Relaxed structures from a DFT study of interstitial O near the interface of amorphous HfO2 on amorphous InGaZnO4

They can include metastable forms and reference structures, such as a clean host or a free molecule. Learned potentials proposed many of the starting structures, and made any amorphous part.

A periodic cell (Ga20Hf40In20O161Zn20, charge -1, net moment 1 μB), relaxed in r2SCAN:
261
Lattice="11 0 0 0 11 0 0 0 26.3517" pbc="T T T"
O 7.881 1.073 0.051
O 6.031 8.417 0.115
In 1.687 9.335 0.257
O 4.342 5.734 0.434
O 5.136 0.107 0.471
Ga 0.824 4.354 0.708
O 3.412 8.302 0.684
In 9.549 2.143 0.927
O 10.325 5.606 0.87
Zn 5.198 2.042 1.015
O 0.167 7.985 1.143
O 7.624 9.802 1.511
Zn 6.934 7.538 1.634
O 7.144 5.46 1.696
In 4.799 9.615 1.862
In 9.672 9.581 1.897
O 0.734 10.312 1.893
In 1.877 1.055 1.955
O 0.7 2.837 1.969
O 1.793 5.395 1.965
Zn 7.253 0.627 2.052
O 3.631 2.179 2.23
Ga 8.957 5.543 2.233
In 3.602 6.613 2.209
O 6.621 2.473 2.313
O 8.749 7.49 2.321
Ga 0.622 6.796 2.502
O 9.18 3.681 2.649
O 9.246 0.854 2.667
O 5.294 7.776 2.808
Zn 2.907 3.808 2.903
Zn 6.16 4.235 2.929
O 3.183 10.488 2.938
O 1.96 7.855 3.145
O 5.849 10.932 3.332
O 4.465 4.911 3.453
O 10.405 5.956 3.638
Ga 1.58 9.636 3.634
Zn 4.241 0.997 3.806
In 0.035 3.86 3.781
Zn 8.085 2.452 3.855
O 10.282 9.328 3.972
O 1.172 0.631 4.165
O 7.596 6.041 4.545
In 9.047 7.646 4.544
O 1.905 4.073 4.551
In 10.122 0.397 4.675
In 5.677 7.198 4.795
O 7.192 8.689 4.875
Ga 6.759 10.436 4.87
O 6.706 3.329 4.98
O 3.57 6.745 5.016
O 8.062 0.779 5.231
O 10.175 2.644 5.207
O 3.67 2.038 5.387
O 1.961 9.416 5.498
In 3.613 4.683 5.577
Ga 7.228 4.835 5.879
O 5.47 0.095 5.996
In 2.017 0.692 6.113
Zn 5.469 2.123 6.054
Ga 2.909 7.968 6.168
O 5.589 5.568 6.342
O 9.899 7.527 6.474
O 10.846 10.825 6.622
O 4.702 8.414 6.706
Zn 0.311 8.876 6.814
Ga 10.64 3.082 6.935
O 7.848 9.957 7.11
Ga 7.907 0.855 7.215
O 8.347 4.855 7.345
O 0.077 4.792 7.401
Ga 4.832 10.126 7.392
O 1.764 7.481 7.505
O 1.03 1.982 7.633
O 3.228 4.488 7.622
Ga 9.744 6.099 7.576
O 6.539 2.082 7.665
Zn 5.542 6.946 7.734
O 3.09 10.723 7.684
O 9.254 2.163 7.792
Zn 1.717 5.639 8.134
In 10.529 0.533 8.659
O 7.222 7.188 8.657
In 7.762 3.46 8.894
O 0.571 9.591 8.892
O 8.449 0.049 9.002
O 5.682 10.38 8.969
In 7.562 9.149 9.117
Zn 2.102 2.337 9.155
Ga 2.381 9.996 9.248
Ga 4.209 4.544 9.266
O 4.49 6.464 9.262
O 10.298 6.648 9.31
Zn 5.522 1.333 9.393
O 3.997 2.662 9.534
O 6.089 4.512 9.94
O 3.621 8.9 10.015
O 2.42 5.378 10.14
Ga 10.915 8.307 10.071
O 2.16 0.479 10.261
O 7.091 2.062 10.322
O 9.068 3.965 10.48
In 6.349 6.587 10.535
Ga 3.157 7.132 10.546
O 10.18 1.181 10.644
O 9.287 8.953 10.582
Ga 9.665 5.668 10.76
O 1.436 2.749 10.962
O 6.511 8.757 11.015
O 1.4 7.865 11.077
Ga 4.936 9.802 11.075
In 8.257 0.587 11.193
O 5.101 0.621 11.291
In 3.455 1.823 11.553
O 8.199 6.376 11.608
Zn 0.767 0.617 11.665
Zn 6.717 3.31 11.739
Ga 1.759 4.395 11.672
O 0.018 5.147 11.895
O 4.568 6.746 11.881
O 3.579 3.896 12.12
In 9.863 3.106 12.299
In 8.576 8.41 12.499
O 0.33 9.936 12.564
O 4.265 9.4 12.777
O 7.935 2.109 12.858
Ga 4.491 5.23 12.885
O 8.158 10.492 12.947
Ga 1.062 8.296 12.962
O 6.209 4.516 13.139
O 2.648 0.984 13.288
O 10.812 1.572 13.293
O 10.402 7.44 13.33
O 2.031 6.67 13.439
Zn 5.528 8.212 13.478
O 1.293 3.918 13.593
Zn 7.821 5.743 13.662
O 7.232 7.579 13.808
O 9.435 4.513 13.933
Zn 10.204 10.713 13.854
Hf 0.228 5.67 14.089
Zn 3.294 10.296 14.14
Hf 1.469 2.119 14.462
Hf 7.455 0.963 14.579
O 4.277 5.5 14.714
O 1.864 8.833 14.738
O 5.683 2.244 15.052
Hf 2.991 7.109 15.265
O 4.721 8.185 15.315
Hf 5.691 4.22 15.388
O 8.991 10.864 15.358
O 0.718 0.309 15.542
O 7.377 5.165 15.618
O 8.461 2.332 15.692
O 6.12 10.818 15.701
O 2.929 2.604 15.85
O 1.659 5.628 15.829
O 0.143 2.791 15.936
O 10.207 5.988 15.871
O 3.397 10.705 16.046
Hf 9.202 4.242 16.162
Hf 10.037 1.136 16.539
Hf 4.549 1.249 16.509
Hf 1.31 9.718 16.701
Hf 5.835 9.041 16.756
O 7.511 8.047 16.912
O 2.402 7.835 17.136
O 10.797 8.244 17.113
O 5.414 4.281 17.329
Hf 0.591 6.394 17.421
Hf 1.775 3.346 17.467
O 10.886 4.334 17.644
O 10.473 10.588 17.812
O 8.31 4.617 17.93
O 5.088 7.403 17.909
O 5.861 1.467 18.035
Hf 6.734 6.101 18.148
Hf 9.036 8.75 18.123
O 9.347 1.977 18.268
O 3.478 2.278 18.265
O 2.257 10.263 18.336
O 5.103 9.919 18.515
O 2.107 5.14 18.552
O 7.955 10.397 18.55
O 1.036 1.977 18.651
Hf 3.54 8.496 19.003
Hf 5.215 3.213 19.151
O 8.105 7.185 19.19
Hf 9.813 3.781 19.283
O 10.579 6.131 19.304
Hf 9.66 0.426 19.62
Hf 6.303 0.244 19.741
Hf 2.554 0.843 19.672
O 5.828 5.292 19.697
O 1.659 7.777 19.689
O 9.969 8.918 19.966
O 6.841 2.512 20.166
O 4.557 1.271 20.372
Hf 1.371 5.769 20.363
O 8.616 4.783 20.516
O 0.499 0.163 20.596
O 2.989 9.926 20.61
O 9.685 2.204 20.74
O 0.408 4.037 20.717
O 4.253 7.592 20.651
O 4.155 3.826 20.788
O 8.102 0.165 20.91
Hf 9.246 6.693 20.898
Hf 0.78 9.122 21.031
O 2.256 1.991 21.379
O 5.973 9.92 21.438
Hf 4.653 5.72 21.588
Hf 7.53 3.554 21.738
O 0.144 7.021 21.746
Hf 0.364 2.245 21.868
O 7.896 7.825 21.858
O 2.531 5.933 21.982
Hf 4.11 2.331 22.322
O 6.49 5.207 22.283
Hf 4.167 9.23 22.254
Hf 7.888 9.778 22.385
O 2.063 8.69 22.599
O 10.058 9.548 22.564
O 4.022 0.228 22.841
O 8.929 5.623 22.845
O 6.147 2.432 22.875
O 5.066 7.388 23.087
O 8.715 2.879 23.24
O 4.126 4.287 23.213
O 0.586 0.818 23.449
Hf 1.511 6.965 23.448
O 0.392 3.401 23.518
Hf 7.223 6.729 23.559
O 8.492 0.119 24
O 7.217 8.774 24.104
O 3.228 2.115 24.295
Hf 9.663 4.428 24.336
Hf 10.376 10.415 24.369
O 3.942 9.273 24.506
O 6.096 0.325 24.584
Hf 7.302 2 24.571
O 0.073 6.026 24.599
O 2.931 6.35 24.698
Hf 4.098 0.245 24.881
O 5.866 5.853 24.891
O 0.598 8.633 24.893
Hf 1.174 2.061 25.005
Hf 3.965 4.362 25.179
O 8.467 6.386 25.236
Hf 4.56 7.433 25.329
O 8.175 3.65 25.557
O 5.521 3.084 25.743
Hf 7.253 10.025 25.786
O 10.779 0.791 25.922
O 10.694 3.335 25.92
Hf 10.129 7.284 25.868
O 9.277 9.255 25.885
O 2.217 3.702 26.004
O 2.358 0.394 26.134
Zn 6.792 4.824 26.266

A periodic cell (Ga20Hf40In20O161Zn20), relaxed in r2SCAN:
261
Lattice="11 0 0 0 11 0 0 0 26.3517" pbc="T T T"
O 7.874 1.066 0.052
O 6.032 8.415 0.101
In 1.707 9.329 0.242
O 4.36 5.715 0.425
O 5.176 0.103 0.465
Ga 0.856 4.35 0.709
O 3.422 8.28 0.664
O 10.365 5.595 0.846
In 9.539 2.155 0.887
Zn 5.222 2.043 0.99
O 0.186 7.974 1.133
Zn 6.913 7.433 1.539
O 7.614 9.808 1.53
O 7.152 5.399 1.648
In 4.855 9.575 1.816
In 9.681 9.586 1.846
In 1.877 1.058 1.908
O 0.742 10.301 1.878
O 0.74 2.854 1.978
O 1.808 5.385 2.001
Zn 7.253 0.621 2.067
O 3.645 2.179 2.196
Ga 8.974 5.498 2.159
In 3.608 6.607 2.175
O 8.734 7.44 2.214
O 6.598 2.439 2.357
Ga 0.636 6.806 2.499
O 9.212 3.671 2.61
O 9.243 0.892 2.669
O 5.323 7.738 2.772
O 3.225 10.47 2.834
Zn 2.937 3.795 2.91
Zn 6.179 4.228 2.92
O 1.98 7.857 3.142
O 5.849 10.875 3.405
O 4.49 4.905 3.482
O 10.408 5.956 3.615
Ga 1.67 9.653 3.594
Zn 4.252 0.977 3.704
Zn 8.15 2.45 3.834
In 0.07 3.869 3.773
O 10.2 9.293 3.931
O 1.229 0.619 4.099
In 8.976 7.604 4.386
O 7.558 5.942 4.466
In 10.188 0.374 4.609
O 1.954 3.989 4.589
In 5.69 7.14 4.745
Ga 6.822 10.367 4.856
O 6.778 3.228 5.032
O 3.589 6.789 4.996
O 7.192 8.614 4.973
O 10.17 2.663 5.183
O 8.171 0.637 5.266
O 3.738 1.799 5.378
O 2.045 9.457 5.468
In 3.6 4.768 5.588
Ga 7.222 4.792 5.87
In 2.034 0.707 6.111
Zn 5.44 2.133 6.075
Ga 2.94 8 6.162
O 5.95 0.069 6.333
O 5.594 5.564 6.323
O 9.658 7.205 6.373
O 0.005 10.925 6.53
O 4.708 8.435 6.741
Ga 10.63 3.068 6.928
Zn 0.444 8.992 6.877
Ga 7.754 0.99 7.103
O 9.561 8.507 7.101
O 8.25 4.819 7.401
O 1.716 7.465 7.414
O 0.029 4.775 7.461
Ga 4.871 10.111 7.485
O 1.032 2.02 7.636
O 3.224 4.521 7.618
O 6.448 2.222 7.718
Ga 9.644 5.984 7.732
Zn 5.545 6.93 7.729
O 3.154 10.759 7.721
O 9.196 2.202 7.769
Zn 1.688 5.64 8.132
O 8.452 10.738 8.244
In 10.421 0.49 8.509
O 7.218 7.171 8.667
O 0.632 9.646 8.904
In 7.762 3.449 8.953
O 5.777 10.349 9.039
Zn 2.025 2.347 9.206
In 7.65 9.101 9.152
Ga 4.178 4.539 9.293
O 4.501 6.445 9.269
Ga 2.418 10.056 9.298
Zn 5.502 1.352 9.421
O 10.259 6.661 9.359
O 3.946 2.676 9.561
O 6.079 4.473 10.038
Ga 10.91 8.359 10.042
O 3.647 8.909 10.012
O 2.396 5.396 10.135
O 2.178 0.515 10.325
O 7.152 1.961 10.298
O 10.095 1.007 10.485
O 9.039 3.975 10.565
In 6.33 6.58 10.563
Ga 3.15 7.146 10.555
O 9.289 9.036 10.588
Ga 9.645 5.69 10.826
O 1.333 2.772 10.986
O 6.546 8.739 11.043
O 1.386 7.894 11.06
Ga 4.983 9.81 11.075
O 5.084 0.643 11.284
In 8.276 0.6 11.326
Zn 0.67 0.623 11.595
In 3.429 1.829 11.588
O 8.182 6.418 11.634
Zn 6.733 3.307 11.728
Ga 1.725 4.413 11.68
O 0.01 5.2 11.933
O 4.546 6.747 11.886
O 3.527 3.91 12.137
In 9.863 3.181 12.403
In 8.57 8.432 12.53
O 0.293 9.946 12.559
O 4.286 9.421 12.772
O 7.93 2.135 12.878
Ga 4.477 5.228 12.891
Ga 1.05 8.313 12.953
O 8.071 10.48 13.015
O 10.796 1.557 13.233
O 6.194 4.518 13.152
O 2.672 1.007 13.336
O 2.015 6.684 13.434
O 10.387 7.472 13.351
Zn 5.536 8.242 13.5
O 1.225 3.921 13.609
Zn 7.78 5.769 13.709
O 7.228 7.602 13.847
Zn 10.28 10.704 13.947
O 9.404 4.563 13.971
Hf 0.221 5.708 14.124
Zn 3.306 10.302 14.143
Hf 1.451 2.119 14.467
Hf 7.434 0.957 14.615
O 4.261 5.51 14.718
O 1.861 8.851 14.725
O 5.665 2.249 15.062
Hf 2.988 7.129 15.26
O 4.712 8.207 15.322
Hf 5.672 4.226 15.397
O 8.983 10.87 15.38
O 0.687 0.307 15.52
O 8.445 2.343 15.71
O 7.352 5.183 15.663
O 6.102 10.823 15.719
O 1.645 5.656 15.824
O 2.901 2.615 15.851
O 0.116 2.787 15.937
O 10.191 6.006 15.902
O 3.368 10.718 16.052
Hf 9.192 4.254 16.188
Hf 4.53 1.256 16.517
Hf 10.017 1.149 16.564
Hf 1.317 9.729 16.705
Hf 5.84 9.038 16.77
O 7.516 8.045 16.918
O 2.405 7.851 17.131
O 10.805 8.258 17.117
O 5.387 4.277 17.333
Hf 0.594 6.409 17.435
Hf 1.767 3.349 17.476
O 10.884 4.338 17.648
O 10.48 10.599 17.821
O 5.09 7.403 17.909
O 5.854 1.468 18.034
O 8.306 4.612 17.954
Hf 6.744 6.104 18.142
Hf 9.04 8.754 18.126
O 9.334 1.982 18.286
O 3.471 2.274 18.264
O 2.254 10.266 18.343
O 2.111 5.144 18.549
O 5.102 9.92 18.52
O 7.956 10.4 18.551
O 1.027 1.98 18.658
Hf 3.544 8.498 19.003
Hf 5.215 3.214 19.146
O 8.114 7.183 19.189
Hf 9.822 3.782 19.296
O 10.585 6.13 19.311
Hf 9.664 0.425 19.632
Hf 6.307 0.249 19.74
Hf 2.555 0.843 19.676
O 5.838 5.291 19.695
O 1.663 7.774 19.681
O 9.973 8.922 19.97
O 6.841 2.508 20.16
O 4.557 1.273 20.372
Hf 1.38 5.766 20.365
O 8.632 4.786 20.533
O 0.505 0.166 20.606
O 2.99 9.925 20.61
O 9.689 2.204 20.748
O 0.42 4.035 20.72
O 4.261 7.596 20.651
O 4.154 3.831 20.779
O 8.104 0.168 20.915
Hf 9.254 6.701 20.901
Hf 0.791 9.122 21.027
O 2.262 1.993 21.381
O 5.976 9.925 21.441
Hf 4.667 5.721 21.576
Hf 7.529 3.552 21.727
O 0.156 7.025 21.744
Hf 0.372 2.242 21.866
O 7.894 7.83 21.853
O 2.543 5.937 21.979
Hf 4.173 9.23 22.247
Hf 4.117 2.335 22.312
O 6.503 5.211 22.28
Hf 7.889 9.778 22.386
O 2.068 8.693 22.6
O 10.06 9.55 22.568
O 4.02 0.23 22.837
O 6.156 2.426 22.872
O 8.947 5.645 22.857
O 5.074 7.394 23.087
O 8.721 2.892 23.231
O 4.14 4.288 23.199
Hf 1.518 6.965 23.439
O 0.597 0.817 23.451
O 0.406 3.402 23.515
Hf 7.24 6.729 23.558
O 8.506 0.129 24.005
O 7.246 8.771 24.114
O 3.249 2.127 24.296
Hf 9.687 4.424 24.33
Hf 10.39 10.417 24.365
O 3.948 9.274 24.504
O 6.11 0.312 24.564
Hf 7.322 1.984 24.551
O 0.081 6.031 24.591
O 2.937 6.338 24.694
Hf 4.113 0.247 24.866
O 5.875 5.847 24.877
O 0.6 8.637 24.889
Hf 1.19 2.063 24.999
Hf 3.978 4.351 25.162
O 8.471 6.374 25.254
Hf 4.561 7.423 25.298
O 8.223 3.611 25.574
O 5.548 3.078 25.725
Hf 7.258 10.033 25.788
O 10.79 0.797 25.927
O 10.729 3.337 25.915
Hf 10.137 7.28 25.864
O 9.289 9.268 25.906
O 2.242 3.697 26.008
O 2.372 0.392 26.119
Zn 6.803 4.782 26.215

A periodic cell (Ga20Hf40In20O161Zn20), relaxed in r2SCAN:
261
Lattice="11 0 0 0 11 0 0 0 26.3517" pbc="T T T"
O 7.875 1.018 0.045
O 6.06 8.39 0.103
In 1.74 9.319 0.219
O 4.405 5.69 0.422
O 5.178 0.073 0.465
Ga 0.898 4.335 0.714
O 3.442 8.256 0.673
In 9.505 2.174 0.86
O 10.41 5.59 0.874
Zn 5.219 2.016 0.976
O 0.266 7.95 1.116
O 7.64 9.766 1.531
Zn 7.005 7.541 1.617
O 7.194 5.442 1.694
In 4.823 9.566 1.833
In 9.707 9.555 1.85
O 0.738 10.306 1.829
In 1.883 1.05 1.905
O 0.795 2.864 1.995
O 1.875 5.373 1.977
Zn 7.24 0.581 2.051
O 3.669 2.157 2.204
Ga 9.019 5.508 2.198
In 3.667 6.587 2.183
O 6.653 2.44 2.266
O 8.839 7.448 2.257
Ga 0.694 6.769 2.48
O 9.256 3.668 2.607
O 9.232 0.884 2.661
O 5.357 7.742 2.781
O 3.173 10.451 2.831
Zn 2.961 3.779 2.913
Zn 6.175 4.194 2.851
O 2.011 7.811 3.203
O 5.83 10.879 3.398
O 4.524 4.899 3.468
O 10.484 5.93 3.635
Ga 1.569 9.62 3.575
Zn 4.207 0.931 3.728
Zn 8.175 2.421 3.766
In 0.11 3.833 3.796
O 10.416 9.289 3.91
O 1.193 0.672 4.093
O 7.698 5.955 4.55
In 9.188 7.58 4.492
In 10.172 0.377 4.604
O 1.999 4.032 4.593
In 5.866 7.124 4.723
O 7.394 8.661 4.679
Ga 6.835 10.345 4.832
O 6.818 3.175 4.958
O 3.765 6.819 5.053
O 10.164 2.662 5.204
O 8.166 0.622 5.261
O 3.727 1.764 5.396
O 2.058 9.502 5.425
In 3.654 4.781 5.596
Ga 7.306 4.695 5.833
Zn 5.449 2.158 6.023
Ga 2.838 7.976 6.038
In 1.978 0.676 6.089
O 5.931 0.073 6.3
O 5.652 5.365 6.322
O 9.805 7.557 6.511
O 10.932 10.759 6.515
O 5.717 8.251 6.624
Zn 0.285 8.831 6.821
Ga 10.575 3.095 6.955
Ga 7.718 0.958 7.093
O 4.354 8.622 7.062
O 1.665 7.425 7.313
O 10.991 4.808 7.448
O 8.305 4.862 7.378
Ga 4.796 10.354 7.544
O 0.947 1.968 7.612
O 3.205 4.532 7.617
Ga 9.663 6.142 7.638
O 6.441 2.232 7.693
O 9.155 2.163 7.771
Zn 5.837 6.624 7.778
O 3.065 10.916 7.788
Zn 1.66 5.638 8.096
O 8.434 10.58 8.093
In 10.369 0.424 8.462
O 7.399 7.118 8.81
In 7.772 3.468 8.932
O 0.568 9.567 8.862
O 5.744 10.462 9.078
Zn 1.994 2.309 9.16
O 4.571 6.462 9.245
In 7.522 9.132 9.219
Ga 4.149 4.569 9.285
Ga 2.334 10.05 9.294
O 10.29 6.695 9.353
Zn 5.476 1.451 9.477
O 3.902 2.704 9.563
O 6.08 4.466 10.035
O 3.611 8.952 10.008
O 2.406 5.452 10.111
Ga 10.877 8.365 10.109
O 2.103 0.503 10.338
O 7.167 1.968 10.288
O 10.064 0.958 10.431
Ga 3.172 7.181 10.531
O 9.024 3.99 10.568
In 6.337 6.572 10.633
O 9.238 9.051 10.613
Ga 9.624 5.713 10.786
O 1.311 2.815 10.937
O 1.39 7.933 11.087
O 6.455 8.762 11.052
Ga 4.916 9.873 11.096
O 5.028 0.704 11.326
In 8.277 0.625 11.358
Zn 0.607 0.607 11.589
In 3.348 1.865 11.586
Ga 1.695 4.457 11.64
Zn 6.737 3.329 11.722
O 8.196 6.43 11.682
O 10.992 5.241 11.919
O 4.528 6.76 11.887
O 3.477 3.945 12.139
In 9.861 3.227 12.419
In 8.592 8.457 12.576
O 0.226 9.932 12.564
O 4.238 9.437 12.782
O 7.922 2.165 12.884
Ga 4.442 5.245 12.902
Ga 1.05 8.324 12.972
O 7.996 10.495 13.025
O 6.171 4.544 13.144
O 10.767 1.558 13.204
O 2.623 1.017 13.336
O 2.009 6.685 13.448
O 10.386 7.487 13.39
Zn 5.523 8.288 13.496
O 1.17 3.919 13.594
Zn 7.767 5.794 13.723
O 7.209 7.632 13.852
O 9.39 4.584 13.987
Zn 10.287 10.717 13.984
Hf 0.213 5.719 14.137
Zn 3.279 10.329 14.155
Hf 1.417 2.133 14.472
Hf 7.408 0.963 14.615
O 4.251 5.517 14.732
O 1.848 8.862 14.728
O 5.643 2.255 15.054
Hf 2.983 7.136 15.267
O 4.702 8.221 15.322
Hf 5.669 4.233 15.395
O 8.957 10.873 15.381
O 0.659 0.312 15.518
O 8.415 2.347 15.722
O 7.344 5.198 15.674
O 6.081 10.828 15.722
O 2.87 2.622 15.849
O 1.639 5.658 15.83
O 0.073 2.787 15.934
O 10.187 6.008 15.92
O 3.34 10.738 16.06
Hf 9.189 4.254 16.195
Hf 4.519 1.264 16.518
Hf 9.986 1.149 16.575
Hf 1.305 9.736 16.715
Hf 5.84 9.035 16.774
O 7.516 8.042 16.923
O 2.398 7.855 17.133
O 10.803 8.257 17.126
O 5.38 4.262 17.328
Hf 0.595 6.409 17.447
Hf 1.764 3.348 17.487
O 10.886 4.333 17.654
O 10.477 10.599 17.822
O 5.089 7.396 17.903
O 5.848 1.459 18.031
O 8.306 4.605 17.961
Hf 6.75 6.1 18.14
Hf 9.04 8.747 18.134
O 9.328 1.977 18.305
O 3.468 2.27 18.263
O 2.247 10.258 18.351
O 5.101 9.911 18.522
O 2.115 5.14 18.553
O 7.956 10.396 18.553
O 1.024 1.975 18.664
Hf 3.544 8.489 19.006
Hf 5.219 3.205 19.145
O 8.121 7.173 19.192
Hf 9.827 3.776 19.305
O 10.589 6.119 19.32
Hf 9.668 0.415 19.644
Hf 6.309 0.241 19.743
Hf 2.557 0.834 19.679
O 5.841 5.282 19.689
O 1.664 7.762 19.682
O 9.979 8.926 19.971
O 6.843 2.488 20.157
O 4.558 1.259 20.369
Hf 1.39 5.758 20.374
O 8.634 4.771 20.543
O 0.51 0.162 20.611
O 2.995 9.912 20.61
O 0.429 4.024 20.719
O 4.266 7.583 20.65
O 9.681 2.201 20.772
O 4.162 3.819 20.779
O 8.108 0.159 20.92
Hf 9.264 6.682 20.91
Hf 0.795 9.113 21.036
O 2.27 1.986 21.38
O 5.985 9.909 21.439
Hf 4.684 5.705 21.578
Hf 7.541 3.517 21.731
O 0.169 7.014 21.749
O 7.902 7.813 21.849
Hf 0.381 2.23 21.869
O 2.558 5.921 21.984
Hf 4.183 9.208 22.246
Hf 4.125 2.318 22.31
O 6.524 5.186 22.274
Hf 7.901 9.764 22.387
O 2.083 8.676 22.599
O 10.076 9.538 22.562
O 4.027 0.206 22.831
O 6.159 2.395 22.863
O 8.974 5.64 22.864
O 5.096 7.373 23.086
O 4.16 4.275 23.199
O 8.695 2.9 23.28
O 0.609 0.803 23.446
Hf 1.539 6.95 23.45
O 0.4 3.388 23.515
Hf 7.264 6.705 23.552
O 8.513 0.097 24.003
O 7.27 8.738 24.113
O 3.26 2.105 24.281
Hf 9.693 4.416 24.358
Hf 10.397 10.408 24.365
O 3.957 9.249 24.509
O 6.118 0.282 24.559
Hf 7.29 1.983 24.584
O 0.104 6.014 24.6
O 2.963 6.324 24.699
Hf 4.121 0.227 24.857
O 5.907 5.819 24.872
O 0.615 8.621 24.88
Hf 1.2 2.054 24.996
Hf 4.014 4.333 25.163
O 8.503 6.316 25.268
Hf 4.595 7.404 25.307
O 5.575 3.035 25.697
O 8.252 3.576 25.651
Hf 7.272 10.002 25.78
O 10.781 0.807 25.911
O 10.761 3.339 25.924
Hf 10.17 7.263 25.877
O 9.309 9.236 25.91
O 2.276 3.674 26.002
O 2.379 0.383 26.106
Zn 6.881 4.846 26.241
